Computed values

corundum (Al<sub>2</sub>O<sub>3</sub>), defect pair of a fluorine-for-oxygen substitution and a carbon-for-aluminum substitution (F<sub>O</sub>–C<sub>Al</sub>), charge +3, spin 1/2, about C1 symmetry, nucleus: Al with 5 O at 1.80 to 1.92 Å, 1.9 Å from the atom with the most spin by r2SCAN on HSE06 geometries (remark: the isotropic part lacks core polarization) => isotropic hyperfine parameter a for ²⁷Al -17.1 MHz, ²⁷Al dipolar hyperfine coupling b (A<sub>∥</sub> = a<sub>iso</sub> + 2b) 0.89 MHz
wurtzite AlN (space group P63mc), Hf on Al's site next to O on N's site, charge +1, spin 1/2, about C1 symmetry, nucleus: Al with 3 N at 1.89 to 1.90 Å and 1 O at 2.02 Å, 2.97 Å from the atom with the most spin by r2SCAN on HSE06 geometries (remark: the isotropic part lacks core polarization) => isotropic hyperfine parameter a for ²⁷Al 90.9 MHz, ²⁷Al dipolar hyperfine coupling b (A<sub>∥</sub> = a<sub>iso</sub> + 2b) 14.1 MHz